Computed values

Calculations on the neutral H interstitial (H_{i}) in Al2NP in R3m, No. 160 (28 atoms/cell) with GGA-PBEsol yield a largest shift of a host atom of 0.942 Å.